Calculated properties

Al grain-boundary diffusion in the (11-21)[1-100] symmetric tilt GB of HCP Ru | RPBE (remark: the same calculation in r2SCAN missed its lab check) | activation enthalpy of diffusion in the [1-100] direction, including any defect formation enthalpy: 2.97 eV | activation enthalpy of diffusion in the [11-2-6] direction, including any defect formation enthalpy: 2.97 eV | change in diffusion activation energy from bulk to boundary (direction of lowest activation energy): -1.46 eV | difference between grain-boundary and bulk activation energies plus segregation energy (lowest-barrier direction): -1.99 eV